DFT results

Task: estimate the r2SCAN, of the electrons alone, at long wavelengths result for Zn2GeSe4 in I-4.
Answer: birefringence 0.016 and refractive index 2.681

Q: What does r2SCAN, from the optical spectrum give for CoMg4Y9 in P63/mmc?
A: The plasma energy of the free electrons is 1.45 eV.

Task: estimate the r2SCAN+rVV10 result for MgSnTe4Tl2 in I-42m.
Answer: bulk modulus 26 GPa

Task: estimate the DFT-r2SCAN result for ordered In0.5Ga0.5O in R-3m.
Answer: density 7.12 g/cm³, energy above competing phases 49 meV/atom, cohesive energy 4.37 eV/atom and states at Fermi level 0.02 per eV per atom

Task: estimate the r2SCAN with the gap of HSE06, with independent particles result for Nb3O6Ti in R-3.
Answer: film's extinction coefficient k at 365 nm 1.35 and film's refractive index n at 365 nm 3.00

Task: estimate the DFT-HSE06 result for K2CN2 in C2/m.
Answer: computed least direct gap 4.67 eV

Q: What does DFT-r2SCAN give for Zn3BeS4 in R3m?
A: The shear modulus is 40 GPa and the Young's modulus is 102 GPa.

Q: What does DFT-r2SCAN give for As2Bi4Se3 in P-3m1?
A: The net moment is 0.00 μB/atom.

Q: What does DFT-r2SCAN give for AlBV(010) surface in Cmcm?
A: The work function is 3.18 eV.

Q: What does DFT-r2SCAN give for KPrTe2 in R-3m?
A: The shear modulus is 17 GPa and the Young's modulus is 43 GPa.

Q: What does DFT-r2SCAN give for AsBePSi in Cc?
A: The volume is 17.8 Å³/atom.

Q: What does r2SCAN+rVV10 give for Y2CuSe in Cmcm?
A: The volume is 22.8 Å³/atom.